First-principles data

compound, case, theory, remark, E_ads before reaction (negative = bound) [eV], reaction energy with reactants and products at infinite separation [eV], net energy change from isolated reactants to isolated products at the most favorable site examined [eV], "reaction energy ΔE from non-interacting reactants to adsorbed products, desorption not included [eV]"
α-cristobalite SiO2(101) with 4.9 single silanols per nm², "reaction O-AlMe2* + H2O2 → O-AlMe(OOH)* + CH4 (co-reactant's ligand exchange; following O-H* + AlMe3 → O-AlMe2* + CH4; the grafted Al is bonded to one O and one OH of the surface), 1.63 nm² cell", RPBE//r2SCAN+rVV10, not checked against measurements, -0.33, -1.41, -1.61, -0.94